{"formula": "Rh2Fe3", "sg": "I4/mmm, #139", "xc": "SOGGA", "E_f [eV/atom]": 0.03}
{"formula": "SrAlPt2Ga4", "sg": "Amm2, #38", "xc": "hybrid DFT (HSE06)", "remark": "doubtful: it includes the strain energy of another functional's geometry", "E_f [eV/atom]": -0.60}
{"formula": "AuCuGa2O4", "sg": "P-6m2", "xc": "mBEEF", "remark": "doubtful: the cell isn't fully relaxed", "E_f [eV/atom]": -1.42}
{"formula": "Ge2C3", "sg": "R3m, #160", "xc": "DFT (r2SCAN)", "E_f [eV/atom]": 0.67}